Simulation summary

| Compound | System | Method | Remark | Energy of dissociation at 0 K [eV] |
|---|---|---|---|---|
| gas-phase dissociation SnMe(NMe2)2⁺ → SnMe(NMe2) + NMe2⁺ | - | ωB97M-V//ωB97X-D3(BJ) | not checked against measurements; a ground state's spin is unsure; the ion is taken intact, though it has a lower isomer | 3.77 |
| gas-phase dissociation Cu(hfac)⁺ → Cu⁺ + hfac | hfac: hexafluoroacetylacetonato | ωB97M-V//ωB97X-D3(BJ) | not checked against measurements; the double hybrid and the other functionals disagree | 2.56 |